We ran HSE06 ΔSCF on r2SCAN geometries on a Zn atom (neighbours O at 1.98, 1.99, 1.99 and 2.05 Å; nearest metal Zn at 3.00 Å; 2.2 Å from the defect) at an O vacancy (charge +2; the missing O was bonded to 1 In, 1 Ga and 2 Zn; nearest metals Ga at 2.0 Å, Zn at 2.1 Å, Zn at 2.2 Å, In at 2.4 Å and Ga at 3.5 Å) in glassy InGaZnO4 (remark: not checked against measurements; a learned potential made the glass; without the cell's charged background, about 0.2 eV higher per unit of positive charge) and found that its XPS chemical shift ΔEb of the Zn 2p level relative to its mean in the defect-free film is 0.79 eV.